Simulation summary

formula; symmetry; case; functional; remark; result
triclinic SnCdGePAs; P1; Te substitutional on As (Te_As), substituted fraction x = 1/7; DFT (PBEsol); -; density of electronic states g(E) within roughly 0.4 eV on either side of the Fermi level 0.162 states/eV per atom
In3GaSe4; Pm; sheet, 1 layer; PBEsol+D3; doubtful: it includes the strain energy of another functional's geometry; E_form -0.4 eV per atom